First-principles data

We ran r2SCAN meta-GGA on Ca2(Se2O5)(SeO3) (#2) and found that its rigidity modulus is 23 GPa and its E-modulus is 59 GPa. We ran HSE06, without spin-orbit coupling on ErInO3 (P63cm) (remark: 4f levels left out) and found that its computed cell absorber Eg is 3.51 eV. When Cu2CdSnSe3S (#8) is calculated with r2SCAN meta-GGA, the atomic volume is 23.7 Å³ per atom. We ran the RPA on formation and cohesion (on r²SCAN's orbitals) on PN2H (#19) and found that its cohesive energy in the random-phase approximation is 4.13 eV/atom and its formation energy E_f at the RPA level is -0.32 eV/atom. When the (110) surface of Ta2WRe (Fm-3m) is calculated with r2SCAN meta-GGA, the surface formation energy is 3.32 J/m2. We ran r²SCAN+rVV10 on CuMn5Te8 (#216) and found that its atomic volume is 26.7 Å³ per atom. When the TiSb2 (112) surface (#140) is calculated with r2SCAN meta-GGA, the surface formation energy is 0.84 J/m2. When CsCl-type CaHg (Pm-3m) is calculated with revTPSS, the density ρ is 7.60 g cm⁻³ and the DOS at the Fermi level is 0.57 per eV per atom. When Ba2SeO5 (#107) is calculated with derived from diffusion Monte Carlo on cohesion (with LDA's fixed nodes) and from the RPA on formation and cohesion (on r²SCAN's orbitals), the RPA underestimation of the cohesive energy is 0.17 eV/atom. When Mn10Ge3Si3 (#189) is calculated with r2SCAN meta-GGA, the density ρ is 6.65 g cm⁻³, the decomposition energy (negative if stable) is 13 meV atom⁻¹, the cohesive energy per atom is 3.89 eV/atom and the DOS at the Fermi level is 0.37 per eV per atom. When Li2SnSiS4 (#121) is calculated with r²SCAN+rVV10, the atomic volume is 19.6 Å³ per atom. When Ba2CeMnO5 (#62) is calculated with HSE06 hybrid DFT, the mean altermagnetic spin-splitting energy calculated with the HSE06 hybrid functional is 0.003 eV. We ran r2SCAN meta-GGA on Sc2SnSb (#63) and found that its density ρ is 5.56 g cm⁻³, its decomposition energy (negative if stable) is 23 meV atom⁻¹, its cohesive energy per atom is 4.35 eV/atom and its DOS at the Fermi level is 0.375 per eV per atom. We ran r²SCAN+rVV10 on Pb7GeTe8 (#225) and found that its bulk elastic modulus is 46 GPa. When the delta-Y2S3 (103) surface is calculated with r²SCAN+rVV10, the surface formation energy is 0.71 J/m2. We ran diffusion Monte Carlo on cohesion (with LDA's fixed nodes, against r²SCAN) on BaSr2MgO4 (#65) and found that its diffusion Monte Carlo correction to the cohesive energy is -0.13 eV/atom.